With r2SCAN with the gap of HSE06, with independent particles, we obtain for CaLu2Mg2Ti3O12 (I41/acd) a maximum principal long-wavelength index of refraction of 1.96 and an effective single-oscillator energy of 9.8 eV.